ordered Hf₀.₅Zr₀.₅O₂ (#7), Ag substituting for Hf, μ_tot(q = -2) = 1 μB, μ_tot(q = -3) = 0 μB by hybrid DFT (HSE06) (remark: the host also self-traps holes; such energies were too low in their lab check) => vertical optical emission energy, defect to valence band, charge -3 before capture 1.73 eV, vertical photoionisation energy for hole release from charge state -2 3.87 eV
clean wurtzite ZnO(10-10), ordered monolayer of the thiol C12H23F3S (R-SH → RS* + H*, R = 12,12,12-trifluorododecyl, H* on a surface anion) by r²SCAN+rVV10 on rev-vdW-DF2 geometries (remark: not checked against measurements; a small difference, which magnifies errors) => reaction energy ΔE_r per molecule inserted into the monolayer (from 2.39 to 2.98 molecules/nm², negative if downhill) -3.5 eV, reaction energy ΔE_r per molecule inserted into the monolayer (from 2.98 to 3.98 molecules/nm², negative if downhill) -2.8 eV
CoAl (Pm-3m), interstitial P, another low site, P next to 3 Co and 2 Al, host Co displaced off the lattice sites, 1.03 Å from the nearest ideal Co site by PBEsol on rescaled r²SCAN geometries (remark: not checked against measurements; run without spin, though r2SCAN would give the crystal moments; the small cell strains the interstitial, raising its energy) => ZPE-uncorrected site energy measured from the r2SCAN-preferred phosphorus site (coordination of 4 Co and 4 Al) 0.14 eV
5-coordinated surface site of GaF₃ (01-12), ligand transfer F* + Al(C2H5)3 → C2H5* + AlF(C2H5)2, which hands C2H5 to a top Ga atom (originally bonded to 5 F), surface area of 2.01 nm² per cell by r²SCAN+rVV10 => ZPVE correction to the activation barrier from the adsorbed state -0.02 eV, change in zero-point energy from the separated reactants to the transition state 0.00 eV, zero-point energy change upon adsorption prior to reaction 0.03 eV, ZPE correction to the reaction energy (separated reactants → separated products) 0.02 eV
amorphous Ga2O3, Ga atom (bonded to 4 O; 1.76 Å from the defect) at an O vacancy (charge +2; the missing O was bonded to 3 Ga; nearest metals Ga at 1.7 Å, Ga at 2.0 Å, Ga at 2.8 Å, Ga at 3.3 Å and Ga at 3.3 Å) by DFT (r2SCAN) (remark: such values missed their lab check; a learned potential made the glass; includes a lasting rearrangement of the glass; the sign means little, as η is near 1) => nuclear quadrupole coupling constant C_Q of ⁷¹Ga 15.1 MHz, asymmetry parameter η of the electric field gradient tensor 0.90
Sr,Nb-codoped polar orthorhombic HfO₂ (Pca2₁) with 3.12% Sr and 6.25% Nb on the cation sites, zero pressure, single Hf₂₉Nb₂SrO₆₄ SQS realization, uniform (no nucleation or domain walls) switching via Pbcm with through-plane O displacement past the cations by HSE06 on r²SCAN+rVV10 geometries (remark: not checked against measurements) => energy barrier for polarization reversal 181.0 meV per formula unit
A-type La₂O₃, N substituting for O next to an O vacancy defect, charge 0, spin 1/2, on the O site with 6 La at a mean 2.73 Å and the O site with 4 La at a mean 2.39 Å, about Cs symmetry, nucleus: La with 6 O at 2.30 to 2.73 Å, with the most spin by PBEsol on HSE06 geometries => spin density integrated over the atom's Voronoi cell 0.132 electrons
α-cristobalite SiO₂(101) with a surface NH₂ density of 4.9 nm⁻², etch step (*O)3Si(NH2) + HCl(g) → (*O)3SiCl + NH3(g) (HCl replacing NH2), simulation cell of 1.63 nm² by HSE06-D3(BJ)//r²SCAN+rVV10 (remark: not checked against measurements; a proton is already shared or passed in the adsorbed state; the surface is metastable, as it has a lower form) => E_ads = E(surface + reactant) − E(surface) − E(reactant) -0.78 eV
IrSi (#62), Pᵢ diffusion, in its stable configuration P displaces Si and occupies its site, along [010], where diffusion is fastest, PH₃ and H₂ partial pressures of 1 bar each, dilute limit assumed, compound formation neglected by r²SCAN+rVV10 + harmonic transition-state theory on rescaled r²SCAN geometries and vibrations (remark: not checked against measurements; the lowest interstitial has a host atom off its site, which may take a high barrier to reach; in the undisturbed crystal it would dissolve less, bind to vacancies more strongly and perhaps move faster; one saddle of the network is mostly a move of host atoms, with an assumed prefactor; one hop wasn't confirmed by a DFT saddle, so a barrier may be higher) => log₁₀[Φ/(atoms m⁻¹ s⁻¹)] at 100 °C -19.3, log₁₀[Φ/(atoms m⁻¹ s⁻¹)] at 400 °C -0.6, log₁₀[Φ/(atoms m⁻¹ s⁻¹)] at 800 °C 8.1
HF-treated TiO₂ anatase (001) (bare before treatment, 1.6 HF/nm² adsorbed), surface area of 1.28 nm² per cell by r²SCAN+rVV10 (remark: a rebuilt layer, which a real surface needn't reach; from a provisional projection; the starting surface has a lower form) => average Ti-O back-bond ICOHP before surface modification (bonds that stay intact, surface Ti that receives 1 added F) -5.12 eV, back-bond strength as mean ICOHP after modification, intact Ti–O bonds of surface Ti bonded to 1 added F -4.78 eV
a-InGaZnO (In:Ga:Zn = 10:1:1), O atom (neighbours Zn at 1.88 Å (which has 3 O), In at 2.18 Å (5 O), In at 2.29 Å (6 O), In at 2.36 Å (6 O); 2.85 Å from the defect) at an O vacancy (charge +2; the missing O was bonded to 2 In and 1 Zn; nearest metals In at 2.4 Å, Zn at 2.5 Å, In at 2.6 Å, In at 3.3 Å and In at 3.6 Å) by LAK on r²SCAN geometries (remark: such values missed their lab check; a learned potential made the glass; the structure isn't a minimum in HSE06; includes a lasting rearrangement of the glass; the sign means little, as η is near 1) => C_Q (e²qQ/h) of ¹⁷O 1.48 MHz, asymmetry parameter η of the electric field gradient tensor 0.92
4H-SiC (P63mc), Mg on Si's site next to vanadium (V, which isn't a vacancy) on Si's site, 4H polytype, charge -2, spin 1/2, on the quasi-cubic site of Si and the quasi-cubic site of Si, about C1 symmetry, nucleus: Si with 4 C at 1.86 to 1.89 Å, 3.07 Å from the atom with the most spin, mean of 2 alike by DD-PBE0 on HSE06 geometries => spin density integrated over the atom's Voronoi cell 0.009 electrons
supported Zn_5 cluster on bare InP(110), unreacted with the surface by DFT (PBEsol) (remark: the same calculation in r2SCAN+rVV10 missed its lab check; the flat form isn't level) => energy difference between heaped or upright and flat-lying structures (former minus latter) 0.40 eV
MoO₂Cl₂ on clean amorphous HfO₂, molecularly adsorbed at 0.84 per nm² by r²SCAN+rVV10 (remark: one small patch, and a learned potential made the glass) => net QTAIM charge of the adsorbate -0.23 e, vacuum-level change caused by the adsorbate 0.49 eV
the reaction Rh(EtCp)(cod)* + O* → Rh(cyclo[CCH2CH2CHCHCH2CH2CH])(EtCp)* + OH* on Rh(100), cod: 1,5-cyclooctadiene by rev-vdW-DF2 (remark: this method missed its lab check; an adsorbed state has a lower form, perhaps behind a barrier) => activation energy relative to the separately adsorbed reactants 1.18 eV
a-InZnO (In:Zn = 1:5), O atom (neighbours Zn at 1.98 Å (which has 4 O), In at 2.05 Å (4 O), In at 2.07 Å (5 O); 2.35 Å from the defect) at an O vacancy (charge +2; the missing O was bonded to 2 In and 2 Zn; nearest metals In at 2.4 Å, In at 2.5 Å, Zn at 2.6 Å, Zn at 2.6 Å and Zn at 3.4 Å), broadened by 1 eV, energy scale aligned to the experimental peak of ZnO by r²SCAN with half a core hole (remark: such values missed their lab check; a learned potential made the glass) => X-ray absorption onset E_onset at the O K edge (0.25 Mb criterion) 531.11 eV, O K-edge XAS centroid (528–548 eV) 538.24 eV, O K-edge XAS peak position (1st of 3 peaks) 532.7 eV, O K-edge XAS peak position (peak 2 of 3) 535.8 eV, O K-edge XAS peak energy E_peak (3rd of 3) 541.0 eV